Computed values

Crystal; Symmetry; Case; Functional; Remark; Result
Ru; P63/mmc; F-F pair (F off-centre on a vacant Ru site), 96-site supercell, 2.22 Å apart, on lattice sites 2.65 Å apart, sharing no host neighbours, each F beside 2 Ru; RPBE on rescaled r²SCAN geometries; "the same calculation in r2SCAN missed its lab check on indium's pairs in Cu and Ag; may include binding to the vacancy beside F"; binding energy (positive for attraction) 1.464 eV
bare Mo(110) surface; -; band of the symmetric Mo-Si stretch of SiH bonded to four Mo (one mode per cell) at the reacting site after the step SiH3* → SiH2* + H* (earlier: SiH4 dissociates at its bond to H), 1.1 nm² cell; r²SCAN+rVV10; "such values missed their lab check in r2SCAN+rVV10; the product may have lower forms"; "harmonic vibrational wavenumber ν̃ 382 cm^-1; ω_harm (D in place of H) 374 cm^-1"
aqueous-phase reaction of Si(OH)3-OH with F⁻ that breaks the Si–O bond; -; no further explicit waters, etchant at 1 mol/L, associative path; r²SCAN-D4/SMD//B3LYP-D4; "this method missed its lab check; with so few waters the separated reactants lie too high, so the etchant seems too reactive"; "Gibbs energy change ΔG for forming the prereaction complex from the separated reactants at 25 °C -49.3 kJ mol⁻¹; relative Gibbs energy of TS1 (Si-F formation, 25 °C, separated reactants taken as zero) -29.7 kJ mol⁻¹; ΔG(separated reactants → intermediate adduct) at 25 °C -53.1 kJ mol⁻¹; free energy of the second transition state (Si–O bond breaking and hydrogen transfer) with respect to the isolated reactants at 25 °C 5.1 kJ mol⁻¹; relative Gibbs energy of the post-reaction complex (25 °C, separated reactants as zero) -49.3 kJ mol⁻¹"
OH-terminated anatase TiO2(001) (4.7 terminal OH nm⁻²); -; "F atom (bonded to Hf, and to Ti of the surface; one of 3 alike) of intact adsorbed HfF4, coverage 0.78 per nm²"; PBEsol ΔSCF on r²SCAN+rVV10 geometries; "not checked against measurements; the real surface's full reconstruction is left out"; ΔBE(F 1s) vs. F bonded to Hf in HfF4(g) -2.31 eV
monoclinic ZrO2; P21/c; Te on O's site, charge -1, spin 1/2, on the O site with 3 Zr at a mean 2.09 Å, about C1 symmetry, nucleus: O with 4 Zr at 2.14 to 2.23 Å, 2.14 Å from the atom with the most spin; HSE06; -; "Fermi contact hyperfine coupling a_iso of ¹⁷O 1.73 MHz; ¹⁷O dipolar hyperfine coupling T (A∥ = a_iso + 2T) -3.17 MHz; ¹⁷O quadrupolar coupling constant C_Q -0.96 MHz; EFG asymmetry (V_xx − V_yy)/V_zz 0.76; spin density integrated over the atom's Voronoi cell 0.039 electrons; l = 1 component of the spin population in the atom's PAW sphere 0.003 electrons"
cleavage of the Si–O bond of SiF3-OH by H3PO4 in the presence of H3O⁺ in water; -; 3 further explicit waters, etchant at 1 mol/L, its parts already together, associative path; ωB97M-V/C-PCM//B3LYP-D4; "this method missed its lab check; the change with temperature is unreliable"; "log₁₀(k_TST/s⁻¹) per bond (80 °C, [preassociated etchant] = 1 M) 0.0; log₁₀(k_TST/s⁻¹) per bond (160 °C, [preassociated etchant] = 1 M) 0.4"
pyridine adsorbed on fluorinated α-Al2O3(1-102), with 8.2 terminal F and 8.2 bridging F per nm²; -; coverage 0.82 per nm², intact; r²SCAN+rVV10; "the surface is metastable, as it has a lower form; a bond of the surface opens"; "E_def(surface) 1.17 eV; adsorbate preparation energy 0.05 eV; ΔE_int of the deformed adsorbate and slab -3.84 eV; nonlocal dispersion component of E_ads -0.30 eV"
BHCl2* dissociation to BCl2* + H* at the (100) surface of rhodium; -; -; optB88-vdW//rev-vdW-DF2; "the same calculation in rev-vdW-DF2 missed its lab check; the saddle is mainly another motion than the bond's breaking; further bonds break past the saddle"; "E_a from the adsorbed reactant 0.00 eV; transition-state energy referenced to the vapour-phase reactant -1.86 eV"
HfSiO4; I41/amd; vanadium (V, which isn't a vacancy) on Hf's site, net spin 1 μB at charge 0 and 2 μB at charge -1; DD-r²SCAN; such values missed their lab check; 0 K emission peak width (FWHM) for capture of a VBM hole by the -1 charge state 0.53 eV
the reaction HfH(cyclo[CCHCHCHCH])Cl* → HfH(cyclo[CCHCHCHCH])* + Cl* on Hf/N-terminated HfN(100); -; -; harmonic transition-state theory on RPBE//rev-vdW-DF2; -; "log₁₀ of the forward rate constant k_f (s⁻¹) at 200 °C 1.8; log₁₀ of the forward rate constant k_f (s⁻¹) at 300 °C 3.7; log₁₀ of the forward rate constant k_f (s⁻¹) at 400 °C 5.1; log10 of the site-normalized backward rate constant in s⁻¹ at unit coverages, 300 °C 7.1"
baddeleyite-type hafnium dioxide; -; F–In complex (F_O–In_Hf), charge -1, spin 1/2, on the O site with 3 Hf at a mean 2.08 Å, about C1 symmetry, nucleus: F with 2 Hf at 2.09 to 2.18 Å, 1 In at 2.28 Å and 1 O at 2.37 Å, part of the defect, 2.28 Å from the atom with the most spin; PBEsol on HSE06 geometries; this charge is never the stable one; spin density integrated over the atom's Voronoi cell 0.052 electrons
AlN (wurtzite), In content 4.17% and Lu content 4.17% of cation sites; -; stress-free, one quasi-random Al44In2Lu2N48 cell, lowest unconstrained path found for polarization reversal in 48 formula units; r2SCAN; not checked against measurements; energy barrier to polarisation reversal, ΔE_b 81.8 meV per formula unit
C; Fd-3m; Sn on C's site next to interstitial C, charge -2, Cs symmetry, local vibrational mode: the 6th highest of 6 found about its light atoms, mostly of atoms other than the defect's C; r2SCAN; the defect has a further local mode, which wasn't calculated; "fraction of the mode's kinetic energy on a nearby C atom (4th largest contribution among 6 such atoms) 0.04; fraction of the mode's kinetic energy on a nearby C atom (5th largest contribution among 6 such atoms) 0.03; fraction of the mode's kinetic energy on a nearby C atom (6th largest contribution among 6 such atoms) 0.02"
reaction Pt(CH3)3(Cp)* → Pt(cyclo[CCHCHCHCH])(CH3)3* + H* on Si-terminated PtSi(011) (axes b < a < c) precovered with 3.8 N(CH3)2 per nm²; -; 1.58 nm² cell; harmonic transition-state theory on r²SCAN+rVV10//rev-vdW-DF2; "the same calculation in rev-vdW-DF2 missed its lab check on clean surfaces' barriers; may be too fast, as any rise to the separated fragments isn't counted"; "log₁₀ of the forward rate constant k_f (s⁻¹) at 200 °C 4.5; log₁₀ of the forward rate constant k_f (s⁻¹) at 300 °C 5.8; log₁₀ of the forward rate constant k_f (s⁻¹) at 400 °C 6.7; base-10 logarithm of the reaction probability per incident gas molecule at 300 °C, if not blocked by the layer -7.6"
tetragonal rutile tin(IV) oxide; -; vacant Sn site (Va_Sn), net spin 0 μB at charge 0 and 1 μB at charge -1, in a metastable form at charge 0; r2SCAN; "the same atoms are lower as another defect; a lower electronic state was found; such values missed their lab check"; Franck–Condon shift d_FC in charge state 0, from the geometry of charge state -1 0.79 eV
cubic Y2O3; Ia-3; Ge on Y's site next to N on O's site, charge 0, on the Y site with 6 O at 2.25 to 2.33 Å; r2SCAN; -; Bader charge on a single O atom at 5.0 Å from the defect centre -1.46 e
non-crystalline In–Ga–Zn oxide with [In]:[Ga]:[Zn] = 2:1:2; -; O atom (bonded to 2 In and 1 Ga at 1.84 to 2.18 Å), defect-free, quenched sample 5; HSE06 on r²SCAN geometries; "such values missed their lab check; a learned potential made the glass"; ¹⁷O quadrupolar coupling constant C_Q 5.12 MHz
hydroxylated hexagonal La2O3(0001) with a surface OH concentration of 10.0 × 10¹⁴ cm⁻²; -; "C atom (in C5H7O2; bonded to O and 2 C; one of 2 alike) of reacted acetylacetone (enol) (split into C5H7O2 (on La) and H (on O)), coverage 0.83 per nm²"; HSE06 ΔSCF on r²SCAN+rVV10 geometries; "its lab check passed, but had no case like this; one of several forms of this termination; the surface is metastable, as it has a lower form; other products may be lower; a little less sure, as it converged slowly"; E_B(C 1s) (adsorbate-free surface E_vac = 0, calibrated to one experimental line) 291.13 eV
4H-carborundum; P63mc, hexagonal; Ti–O complex (Ti_Si–O_i), 4H polytype, charge -1, spin 1/2, on the quasi-cubic site of Si, about Cs symmetry, nucleus: C with 4 Si at 1.86 to 1.90 Å, 4.68 Å from the atom with the most spin, mean of 2 alike; HSE06; "this charge is never the stable one; sensitive to the k-mesh"; "¹³C Fermi contact term a 22.6 MHz; axial component b of the carbon-13 hyperfine tensor (A∥ = a + 2b) 0.90 MHz; spin density integrated over the atom's Voronoi cell 0.011 electrons; s-orbital spin population in the atom's PAW sphere 0.003 electrons; l = 1 component of the spin population in the atom's PAW sphere 0.004 electrons"
HfS2 (P-3m1) with P on 1.04% of the S sites (3.1×10²⁰ cm⁻³); -; bulk layered crystal, periodic array of neutral dopants, at the undoped r2SCAN+rVV10 lattice, no spin-orbit coupling; r²SCAN on r²SCAN+rVV10 geometries; "not checked against measurements; other states lie between the host-like edges"; calculated gap between occupied and unoccupied bands of the doped supercell at the sampled k-points 0.398 eV
ditantalum carbide; P-3m1, trigonal; diffusion of interstitial Be; PBEsol on r²SCAN geometries; not checked against measurements; "migration barrier within the (001) plane 3.33 eV; E_m (3D), upper bound 4.49 eV; transition-state solution energy of Be, highest saddle, vs. elemental bulk Be 4.95 eV"
In at the coincidence interface of Ru(0001) with Ti-terminated TiN(111); -; one solute atom per 1.01 nm², matched at 16:13 surface cells, rotated by 13.9°, TiN strained by 0.3% and 0.3%; PBEsol; "not checked against measurements; an idealized interface, with no sites tried inside the TiN"; solute segregation energy to the lowest-energy site from a substitutional site in bulk Ru (negative if bound) -0.84 eV
gas-phase reaction Ru(EtCp)(dmpd) + SiH(NH2)3 → RuH(EtCp) + Si(NH2)3(CH(C(CH2)(CH3))2); -; "second reactant: a molecular model of a hydride on nitride; surface modeled: silicon nitride; dmpd: 2,4-dimethylpentadienyl"; ωB97X-D3(BJ); -; "ΔS‡ at 298 K and 1 bar, singlet, vs. separated reactants -193.3 J/(mol K); ΔZPE‡, singlet, vs. separated reactants -0.9 kJ mol⁻¹"
hydroxylated α-cristobalite SiO2(101) (single silanols, 4.9 OH/nm²); -; band of the O-H stretch of weakly hydrogen-bonded OH bonded to Hf and Si (one mode per cell) at the reacting site after the step O-HfBr3* + H2S → O-HfBr2(SH)* + HBr (earlier: HfBr4 binds at O-H and loses Br as HBr), 1.6 nm² cell; HSE06-D3(BJ); the product may have lower forms; bond length averaged over the stretching bonds 0.969 angstrom